Calculated properties

Within HISS, hexagonal Al2C (P63/mmc) is found to have a mean atomic volume of 12.9 Å³ per atom.
Mg6SeTe5 (R3) was studied in r²SCAN, where its mh* (harmonic average over directions) equals 0.541 m_0.
Within evGW@r2SCAN, rhombohedral Cl6In2LaNa (R3) is found to have a calculated minimum vertical band gap of 7.553 eV.
orthorhombic Ir2O8TaV (Immm) (biaxial ε∥ = +1%, (001) plane) was studied in optB88-vdW, where its DOS near EF (about ±0.4 eV) equals 0.403 states/eV per atom, its spin polarization P close to the Fermi level equals 29.82 % and its maximum atom-resolved spin moment equals 1.112 μB.